Calculated properties

At the GGA-PBEsol level, the step running along the [1-10] direction on the (110) facet of copper (Cu) in Fm-3m, No. 225 (vicinal (9 9 -1), 16.1 Å terraces, step height 1 ML, no reconstruction, avg. over Cu sites with CN = 11 for r_cut = 3.03 Å) shows an outward displacement from the bulk site (normal to the vicinal surface) of 0.04 Å, a mean change in its bond lengths from the bulk of -0.4 % and a centre of its occupied d states (relative to the Fermi level) of -2.81 eV.
At the r²SCAN+rVV10 level, vacancy-compensated Cd-doped Pca2₁ Hf0.5Zr0.5O2, Cd on 3.12% of cation sites and vacancies on 1.56% of O sites (zero external stress, random alloy modelled by one Zr16Hf15CdO63 SQS) shows an effective coordination number of O of 3.4 and a mean bond length of O of 2.137 Å.